1. PdInO2 [R-3m]: PBEsol bulk modulus B 143 GPa
2. MgZnSSe [Pmm2, no. 25], under 2 GPa: AK13 calculated band gap E_g 3.87 eV
3. CoCuAl2 [P4/mmm, no. 123]: LDA average DOS within approximately ±0.2 eV of the Fermi level 0.507 states/eV per atom, average Fermi velocity 4.844 10⁵ m/s
4. RuCo2NiSi8 [P4/mmm], +3% biaxial strain in the (001) plane, other dimensions held: r²SCAN average DOS within approximately ±0.4 eV of the Fermi level 0.369 states/eV per atom, strain energy 27.79 meV/atom, mean in-plane normal stress in the tension-positive convention 10.36 GPa
5. TaPt2 [Cmcm, no. 63], +0.75% [100] uniaxial strain: r²SCAN lowest optical-branch frequency at the BZ center (negative for an imaginary mode) 49.92 1/cm
6. HgZn3Te3S [Cm, no. 8]: HSE06 mass per unit volume 5.997 g/cm3, mean nearest-neighbor separation 2.547 Å, lattice constant a 15.96 Å, unit-cell parameter b 4.280 Å, c lattice constant 7.437 Å, β (conventional cell) 117.8 deg
7. Sr3STe2 [P-3m1, no. 164], in the Ba3STe2 lattice: LDA calculated band gap E_g 1.78 eV
8. Pb2HgZnS4 [P3m1, no. 156]: MACE-MPA-0 (machine-learned potential) average volume per atom 28.9 Å3/atom
9. Li4NCl [R-3m, no. 166], (0001) in-plane biaxial strain of +0.5%: PET-OMat-S (machine-learned potential) average volume per atom 12.8 Å3/atom
10. Y2Sc3AgSe8 [R3m, no. 160]: BEEF-vdW E_f -1.57 eV atom⁻¹
11. Nb4TaTi3Si4 [C2/m]: r2SCAN+SOC average volume per atom 16.0 Å3/atom
12. Cr2AlB [P6_3/mmc, no. 194], +0.8% [11-20] uniaxial strain: LDA average DOS within approximately ±0.2 eV of the Fermi level 0.848 states/eV per atom, strain energy 0.561 meV/atom, uniaxial stress (+ tensile, − compressive) 2.130 GPa